First-principles data

monoclinic ZrO2, fluorine–titanium defect pair (F_O–Ti_Zr), most stable geometry for each charge state; HSE (remark: not checked against measurements); lowest principal value of the elastic dipole (positive if it expands the crystal) (charge +1, Fermi level at the valence band top) -11.7 eV; middle principal value of the elastic dipole (positive if it expands the crystal) (charge +1, Fermi level at the valence band top) -4.8 eV; highest principal value of the elastic dipole (positive if it expands the crystal) (charge +1, Fermi level at the valence band top) -3.5 eV
α-quartz SiO2 (space group P3221), B on Si's site next to interstitial Na, in its lowest form at each charge; HSE (remark: not checked against measurements); relaxation volume (charge 0) -4.9 Å³; slope of the formation energy with tensile biaxial strain in the (001) plane (charge 0) -11 meV/%; slope of the formation energy with tensile strain under uniaxial stress along [100] (charge 0, minimum over orientations) -26 meV/%; slope of the formation energy with tensile strain under uniaxial stress along [100] (charge 0, maximum over orientations) 30 meV/%
rutile TiO2 (space group P42/mnm), scandium-on-titanium substitution, charge -1, atom: Ti with 6 O at 1.90 to 2.00 Å, 3.0 Å from the defect; HSE06 ΔSCF on r2SCAN geometries (remark: such values missed their lab check, which had only other elements); core-level Ti 2p binding-energy shift (relative to the perfect crystal) -0.16 eV
O on N's site with added H near the interface of Al2O3 on GaN(0001), 6.2 Å into the GaN from interface 2, the N face, (000-1), of GaN against Al2O3; HISS (remark: one site in one model; shallow levels aren't counted; the passivant doesn't stay bonded at the defect); stable charge with the Fermi level at the VBM of GaN 2 e; stable charge with the Fermi level at the CBM of GaN 0.00 e
nitrogen on the oxygen site near the interface of a-Al2O3 on a-InGaZnO4, 6.5 Å into the a-InGaZnO4 from interface 1; HSE (remark: one site in one model; a metastable level; the glass itself may hold the carrier; includes a wider rearrangement of the stack; this method missed its lab check); transition level above valence band of amorphous InGaZnO4 (+4/+3) 0.82 eV
gaseous BiF, name: bismuth monofluoride; binary-encounter-Bethe (BEB) theory on G0W0 levels//ωB97X-D3(BJ) (remark: not checked against measurements); electron energy at the peak of the ionization cross section 66 eV
SiH3SiHSiH3 adsorbed on Ru/Si-terminated CsCl-type RuSi(110) precovered with 6.2 CO per nm², 0.97 nm² cell; r2SCAN+rVV10//rev-vdW-DF2 (remark: the same calculation in rev-vdW-DF2 missed its lab check on clean surfaces; an adsorbed state may be short-lived; a bond is so stretched that an adsorbate may be little more than its pieces); change in adsorption energy from the clean surface (positive if weaker) 2.31 eV
excess Ru atom in non-crystalline SrTiO3, charge state +4, ground-state site in each structural model, averaged over models; r²SCAN (remark: this method missed its lab check; a learned potential made the glass); distance from Ru to its nearest atom 1.85 Å
AlTiN2 (space group I41/amd), rhenium-on-aluminum substitution, chemically ordered alloy; r²SCAN (remark: not checked against measurements); solution energy (against bulk Re and bulk Al) 2.71 eV
Mo (space group Im-3m), Ru-S pair (Ru on Mo's site and S on Mo's site), 108-site supercell, 3.27 Å apart, on lattice sites 3.15 Å apart, sharing 4 host neighbours; RPBE on rescaled r2SCAN geometries (remark: the same calculation in r2SCAN missed its lab check on indium's pairs in Cu and Ag); binding energy (positive if they attract) 0.306 eV
SiMe3Cl adsorbed on bare Si(111), with adatoms and rest atoms (2×2), coverage 0.65 per nm², reacted: split into SiC3H9 (on Si) and Cl (on Si), 1 Si-Cl bond opened; RPBE-D3//r2SCAN+rVV10 (remark: the same calculation in r2SCAN+rVV10 missed its lab check; other products may be lower); reactive adsorption energy from the gas (negative if exothermic) -1.81 eV
Ru(0001)/w-AlN(0001)/Ru(0001) junction in short circuit, 8 cation planes thick, hcp Ru strained to fit the film, abrupt single-domain model, with 1/3 N added for each outermost cation at its top interface, polarized away from the top interface, planes counted from the interface that the polarization points away from; r2SCAN+rVV10 (remark: not checked against measurements); out-of-plane polar cation-anion offset in cation plane 7 0.60 Å; out-of-plane polar cation-anion offset in cation plane 8 0.64 Å
(0001) face of 4H-SiC fully covered with OH, one on each surface Si atom, ordered monolayer of the aminosilane C6H17NSi (O-H* + R-SiMe2(NMe2) → O-SiMe2R* + HNMe2, R = ethyl), molecular coverage 3.05 nm⁻², 1 per periodic cell; BEEF-vdW on rev-vdW-DF2 geometries (remark: this kind of calculation missed its lab check; on the hexagonally stacked one of this polytype's two terraces; such changes were mostly too negative; the uncoated slab has two close forms, which differ in work function); change in work function on coating (the step in the vacuum level, with no band bending) -0.08 eV
RuCl(CO)2* dissociation to Ru(CO)2* + Cl* on the RuAl(110) surface exposing both Al and Ru; harmonic transition-state theory on optB88-vdW//rev-vdW-DF2 (remark: the same calculation in rev-vdW-DF2 missed its lab check on barriers); log10 of the forward rate constant in s⁻¹ (200 °C) 8.4; log10 of the forward rate constant in s⁻¹ (300 °C) 9.1; log10 of the forward rate constant in s⁻¹ (400 °C) 9.6; log10 of the backward rate constant in s⁻¹ (300 °C, per site at unit coverages) 9.5
Si0.5Ge0.5(001)-2×1 (clean), band of the Si-Si stretch of SiH2 bonded to two Si (mixed with the Si-Si stretch of SiH3 bonded to Si; one mode per cell) at the reacting site after the step Si2H6(g) → Si2H5* + H* (at the two atoms of one dimer (bare Si and bare Si)), cell covering 2.5 square nanometres; rev-vdW-DF2 (remark: not checked against measurements; the product may have lower forms); infrared intensity (per cell, field normal to the surface) 0.3 km/mol
W2C (space group P-31m), scandium diffusing by the vacancy mechanism, occupying the W lattice site, associated with a missing W atom; PBEsol on r2SCAN geometries (remark: not checked against measurements); solute-vacancy binding energy (positive if they attract) 0.06 eV